Simulation summary

compound, symmetry, case, functional, remark, result
a-TiO2 with an OH site density of 4.1 sites/nm², -, "reaction BuPO3H2* → BuPO3H2 at a full inhibitor layer of butylphosphonic acid (bound by BuPO3H2 + OH* → PC4H10O3* + H2O; 3.4 per nm²), 1.46 nm² cell", transition-state theory on r2SCAN+rVV10, "this method missed its lab check on layers' densities and losses; from a constrained structure, not a true saddle; one patch of a glass that a learned potential made; the loss may only thin the layer; with estimated vibrations", "log10 of the net rate per site in s⁻¹, ignoring competing reactions (150 °C) -11.5; log10 of the net rate per site in s⁻¹, ignoring competing reactions (250 °C) -5.2; log10 of the net rate per site in s⁻¹, ignoring competing reactions (350 °C) -1.0; log10 of the net rate per site in s⁻¹, ignoring competing reactions (450 °C) 2.0"
alpha-Al2O3, R-3c, "Ta on Al's site, charge +2", HSE06 (partly with r2SCAN force constants) + T-matrix, not checked against measurements; the defect's scattering is probably a little low; a weak resonance can come from the cell's size, resonant phonon-scattering frequency 3.5 THz